Formula & Space group & Case & Theory & Remark & Formation energy [eV per atom] & lab value \\
\hline
monoclinic TaNO & C2/m & - & vdW-DF-cx & - & -2.23 & - \\
monoclinic GaIn$_{2}$AlTeSe$_{3}$ & Cm & - & PBE+D3(BJ) & - & -0.46 & - \\
Sc2InGaAl4O12 & P1 & - & revPBE & doubtful: it includes the strain energy of another functional's geometry & -2.58 & - \\
monoclinic Al$_{6}$Ag & C2/m & - & MACE-MPA-0 (machine-learned potential) & - & 0.02 & - \\
BiSbSeTe2 & P2/m & - & rev-vdW-DF2 & - & -0.24 & - \\
orthorhombic Pb$_{2}$SnSiCGe$_{3}$ & Amm2 & - & DFT-r2SCAN & - & 0.47 & - \\
VS2 & P-3m1 & - & PW91 & doubtful: it includes the strain energy of another functional's geometry & -0.96 & - \\
orthorhombic antimony(III) selenide & Pnma & - & PBE+rVV10L & doubtful: it includes the strain energy of another functional's geometry & -0.26 & formation enthalpy = -127.7 kJ/mol (298 K) \\
CuPt-ordered In$_{0.5}$Al$_{0.5}$P & - & - & DFT-PBE & - & -0.41 & - \\
cubic In$_{3}$Lu & Pm$\bar{3}$m & - & DFT-r2SCAN & doubtful: it includes the strain energy of another functional's geometry & -0.42 & - \\
Bi$_{4}$SrBaO$_{8}$ & - & two-dimensional structure & rSCAN & doubtful: it includes the strain energy of another functional's geometry & -1.85 & - \\
CsRbZrF6 & P3m1 & - & DFT-PBE & - & -3.42 & - \\
monoclinic ReCsN$_{2}$F$_{2}$ & C2/c & - & PET-MAD-S 1.6 (machine-learned potential) & - & -1.25 & - \\
orthorhombic ordered Sn$_{0.5}$Si$_{0.5}$O$_{2}$ & Pmmm & - & DFT-r2SCAN & doubtful: it includes the strain energy of another functional's geometry & -2.15 & - \\
rhombohedral Al$_{2}$GaYO$_{6}$ & R3 & - & revPBE & - & -2.57 & - \\
Mg3Zn4O7 & Cm & - & revPBE+D3(BJ) & doubtful: it includes the strain energy of another functional's geometry & -1.90 & - \\
tetragonal ordered Ge$_{0.5}$Si$_{0.5}$S$_{2}$ & I$\bar{4}$ & - & DFT-PBE & - & -0.49 & - \\
In$_{6}$Te$_{3}$Se$_{2}$S & - & two-dimensional structure & DFT-PBE & doubtful: it includes the strain energy of another functional's geometry & -0.42 & - \\
monoclinic ordered Si$_{1.5}$Ge$_{1.5}$N$_{4}$ & Pm & - & revPBE+D3(BJ) & - & -0.61 & - \\
SiP & - & sheet & DFT-r2SCAN & doubtful: it includes the strain energy of another functional's geometry & -0.17 & - \\
Ga3AlO6 & R3 & - & PBE+D3(BJ) & doubtful: it includes the strain energy of another functional's geometry & -2.17 & - \\
monoclinic Bi$_{2}$Cd$_{2}$S$_{4}$IBr & Cm & - & DFT-r2SCAN & - & -0.69 & - \\
monoclinic ZrHfSi$_{2}$O$_{8}$ & P2 & - & DFT-PBEsol & - & -3.03 & - \\
hexagonal ReSTe & P6$_{3}$mc & two-dimensional structure, 1-layer & MS2 & doubtful: it includes the strain energy of another functional's geometry & -0.02 & - \\
monoclinic In$_{3}$YO$_{6}$ & Pc & - & MACE-MPA-0 (machine-learned potential) & - & -2.18 & - \\
KAlMo2O8 & P-3m1 & - & DFT-PBE & - & -2.32 & - \\
monoclinic IrRu$_{3}$O$_{8}$ & P2/m & - & DFT-r2SCAN & doubtful: it includes the strain energy of another functional's geometry & -1.12 & - \\
tetragonal Ni$_{4}$ZrAs$_{2}$ & P4$_{2}$/mnm & - & PET-OMat-S (machine-learned potential) & - & -0.55 & - \\
monoclinic Zr$_{3}$SiGe$_{2}$N$_{8}$ & C2 & - & DFT-PBE & - & -0.75 & - \\
monoclinic zinc metagermanate & C2/m & - & DFT-PBEsol & - & -1.58 & - \\
trigonal Ga$_{2}$InNi$_{6}$Mn$_{3}$ & P$\bar{3}$m1 & - & DFT-r2SCAN & doubtful: it includes the strain energy of another functional's geometry & -0.32 & - \\
trigonal ordered Ta$_{0.75}$Nb$_{0.25}$S$_{2}$ & P$\bar{3}$m1 & - & DFT-r2SCAN & doubtful: it includes the strain energy of another functional's geometry & -1.17 & - \\